First-principles data

r2SCAN shifted to the HSE06 gap gives ErDyO2Te [P2_1/m] (remark: 4f levels left out) an E_onset (direct absorption, α = 1/μm) of 3.39 eV, a theoretical onset energy in excess of the band gap E_g of 0.78 eV, an E_onset (direct absorption, α = 10/μm) of 4.03 eV, an absorption coefficient at 589 nm from direct transitions of 0.00 per μm and a limiting efficiency of a 0.5-micrometre-thick solar cell based on the direct absorption spectrum of 1.4 %.
r²SCAN predicts that Zn4Sc3Ca [P4/mmm] has a R at λ = 450 nm of 46 %, a R at λ = 550 nm of 48 %, a R at λ = 633 nm of 48 % and a R at λ = 650 nm of 49 %.
r2SCAN+U predicts that spinel Co2ZnO4 has an elastic stiffness constant C11 of 320 GPa, an elastic stiffness constant C12 of 184 GPa and an elastic stiffness constant C44 of 117 GPa.
r2SCAN shifted to the HSE06 gap gives RuMgTlF6 [Cm] a refractive index in the long-wavelength limit of 1.66, an ε_inf of 2.75, a real refractive index (589 nm) of 1.71, a double refraction at long wavelengths of 0.139, a Δn(589 nm) of 0.213 and an E_onset (direct absorption, α = 1/μm) of 2.68 eV.
r²SCAN predicts that Sn2Cu2Y [C2/m] has a Bader partial charge averaged over Y sites of 1.70 e, a Bader partial charge averaged over Cu sites of -0.47 e and a Bader partial charge averaged over Sn sites of -0.38 e.
r²SCAN predicts that AlRu5Mg2P2 [P4/mbm] has a n(Ru 4d) per atom summed over filled states of 7.6, an occupied Ru 4d band center relative to the Fermi level of -2.34 eV, a n(Al 3p) per atom summed over filled states of 2.2, an occupied Al 3p band center relative to the Fermi level of -3.17 eV, a n(P 3p) per atom summed over filled states of 3.3 and an occupied P 3p band center relative to the Fermi level of -5.68 eV.
r²SCAN gives La2Mn3Cu9P7 [P-6] (remark: metallic, and in good metals electrons carry most of the heat) a bulk-to-shear modulus ratio of 1.93, a longitudinal speed of sound of 5.39 km/s, a transverse sound velocity of 2.98 km/s, an average sound velocity of 3.32 km/s, a T_D of 403 K and a minimum lattice contribution to the thermal conductivity of 1.0 W/m·K.
r2SCAN+rVV10 predicts that MoNb2Te6 [C2/m] has an unscreened plasma frequency of 1.47 eV, an RMS Fermi velocity of 2.72 ×10⁵ m/s, a figure of merit ρ_0λ of 67.4 ×10⁻¹⁶ Ω m², a lowest Drude plasma frequency of 0.90 eV, a maximum plasma energy ħω_p of 2.03 eV and an electrical resistivity times electron mean free path (ρ·λ) for transport along the best axis of 38.4 ×10⁻¹⁶ Ω m².
r²SCAN gives Ru4MnTi3 [P4/mmm] a magnetic moment per atom of 0.00 Bohr magnetons per atom.
r²SCAN predicts that PdNi2Y4 [I-42d] has an average QTAIM atomic volume of Y of 17.3 Å^3, an average QTAIM atomic volume of Ni of 28.7 Å^3 and an average QTAIM atomic volume of Pd of 31.9 Å^3.
r²SCAN predicts that Al4Zn2Sr3 [P-6m2] has a Sr-4d N(E_F) per eV per Sr atom of 0.60, a Zn-3d N(E_F) per eV per Zn atom of 0.009 and an Al-3p N(E_F) per eV per Al atom of 0.49.
HSE gives La2CaS2F4 [I4/mmm] a theoretical direct band gap of 2.66 eV and a theoretical band gap with SOC of 2.61 eV.